According to DFT-LDA, the (10-11) surface of Ba2SH2 [P-3m1] (10.2 Å film) (remark: doubtful: it includes the strain energy of another functional's geometry) has a surface energy σ of 0.78 J/m².
At the DFT-LDA level, the point defect V_Mn⁰ in cubic TaNbMoMn [F-43m] (pure-element reservoirs, 32-atom supercell) (remark: doubtful: it includes the strain energy of another functional's geometry) shows a formation enthalpy of 3.07 eV.
According to HISS, a (010) film of TiSiO4 (about 9 Å thick (on the ordered crystal's own axes), with S for the outermost O) has a valence band maximum below the vacuum level of 7.52 eV.
According to HSE, the (100) surface of Ca2Ni2Ge [C2/c] (8.9 Å film) (remark: doubtful: it includes the strain energy of another functional's geometry) has a surface energy σ of 0.89 J/m².
At the DFT-LDA level, V2WFe [Fm-3m] shows a DOS near EF (about ±0.2 eV) of 0.673 states/eV per atom and an average vF of 2.457 10⁵ m/s.
At the HSE level, rhombohedral Zr3NbC2N2(11-20) surface [R-3m] (d_slab = 8.1 Å) shows a WF of 2.83 eV.
At the r2SCAN+rVV10 level, rhombohedral Pd2NiAu(11-20) surface [R-3m] (d_slab = 8.3 Å) shows a DOS near EF (about ±0.2 eV) of 0.587 states/eV per atom, a spin polarization P close to the Fermi level of -51.70 % and a highest spin magnetic moment among all atomic sites of 1.188 μ_B.
According to DFT-LDA, tetragonal SrRh2B2N [I4/mmm] has a DOS near EF (about ±0.4 eV) of 0.305 states/eV per atom.
According to GGA-PBEsol, tetragonal Ti2FeIr [P4/mmm] has a compression modulus of 217 GPa.
According to r²SCAN, RbNaCdTe2 [Cccm] has a compression modulus of 15 GPa.
According to HSE, Sn substituting for V in A15 V3Ge [Pm-3n] (1 in 24) has a DOS near EF (about ±0.4 eV) of 0.542 states/eV per atom.
According to MACE-MPA-0 (machine-learned potential), the point defect Se_Sb in trigonal InGaPSb [P3m1] (substitution level 1/9) has a substitution energy E_sub of -0.43 eV.
According to HISS, tetragonal LaTi2Ga4(101) surface [I4/mmm] (d_slab = 12.7 Å) has a calculated E_gap of 0.00 eV.
At the r²SCAN level, the (110) surface of FeCo4Ni8 [C2/m] (9.5 Å film) shows a DOS near EF (about ±0.2 eV) of 0.882 states/eV per atom, a spin polarization P close to the Fermi level of -67.18 % and a highest spin magnetic moment among all atomic sites of 3.137 μ_B.
According to PET-OMAD-S (machine-learned potential), the point defect C_Si⁰ (site 3 of 3) in orthorhombic ZrSi2C3 [Pmm2] (pure-element reservoirs, 24-atom supercell) has a formation enthalpy of 4.40 eV.
At the GGA-PBEsol level, monoclinic Sr2Ta2O7(110) surface [C2/m] (d_slab = 16.7 Å) shows a surface energy σ of 0.61 J/m².
According to DFT-LDA, the point defect Cd_Al in V2AlC MAX phase (substitution level 1/8) has a DOS near EF (about ±0.4 eV) of 0.575 states/eV per atom.
According to vdW-DF, a thin film exposing the (100) face of MgAg2Cu (~10 Å thick ({110} of the parent tetragonal lattice), outermost Ag replaced by Pd) (remark: doubtful) has a DOS near EF (about ±0.2 eV) of 0.277 states/eV per atom.
At the HSE level, the point defect Zr_Sc (site 2 of 3) in monoclinic Sc8C5 [C2/m] (substitution level 1/16) shows a DOS near EF (about ±0.4 eV) of 0.402 states/eV per atom.
According to HSE, rhombohedral SrIn2SnO6(11-20) surface [R-3] (d_slab = 11.1 Å) has a valence band maximum below the vacuum level of 7.41 eV.
According to HSE, the point defect Br_F (3-fold site) in β-BaZrF6 (substitution level 1/24) has a calculated largest gap near EF of 6.236 eV and a calculated energy gap between occupied and unoccupied states of 6.236 eV.
According to r²SCAN, cubic TiW3 [Fm-3m] has a ΔHf of -0.05 eV/atom.
According to HSE12s, rhombohedral Zr2InN(11-20) surface [R-3m] (d_slab = 6.5 Å) has a DOS near EF (about ±0.2 eV) of 0.468 states/eV per atom.
At the HSE level, the (100) surface of TeSO4 [Ima2] (9.9 Å film) shows a calculated E_gap of 3.10 eV.
According to r2SCAN+D3(BJ)-ATM, a neutral C-on-Si antisite (site 2 of 2) in TiMoSi2C4 [P3m1] (32-atom cell, from the pure elements) has a formation enthalpy of 4.49 eV.
According to r2SCAN+D3(BJ), the point defect Te_Br (site 3 of 3) in trigonal Sc2H2ClBr3 [P3m1] (substitution level 1/12) has an a-axis lattice constant of 3.553 Å, a c-axis length of 13.84 Å, a doped-site bond distance d_avg, averaged over the 6 nearest neighbours of 2.952 Å and a relative change in mean atomic volume of 1.610 %.
According to r2SCAN0, cubic VInF3 [Pm-3m] has a calculated largest gap near EF of 3.474 eV, a calculated energy gap between occupied and unoccupied states of 3.474 eV and a highest spin magnetic moment among all atomic sites of 2.462 μ_B.
According to mBEEF, tetragonal NiCu4Al5(101) surface [P4/mmm] (d_slab = 8.7 Å) (remark: doubtful) has a DOS near EF (about ±0.2 eV) of 0.269 states/eV per atom.
At the GGA-PBEsol level, triclinic Pt10SeS7 [P1] shows a DOS near EF (about ±0.4 eV) of 0.309 states/eV per atom and a Pt5Se4–Pt5S4 mixing energy (P21/c endmembers as reference) of 3.415 meV per atom.
At the vdW-DF2 level, the point defect V_S⁰ (site 2 of 4) in trigonal HfSnS4 [P-3m1] (36-site supercell) shows a calculated largest gap near EF of 1.030 eV and a calculated energy gap between occupied and unoccupied states of 0.000 eV.
According to DD-r2SCANH, the point defect P_O (site 1 of 14) in triclinic La2Si2O7 [P1] (substitution level 1/28) has a calculated energy gap between occupied and unoccupied states of 3.377 eV, a total spin moment per cell of 1 μ_B and a highest spin magnetic moment among all atomic sites of 0.367 μ_B.
According to GGA-PBEsol, S substituting for As (site 3 of 3) in In8P4As3Sb [P3m1] (1 in 9) has a substitution energy E_sub of -0.04 eV.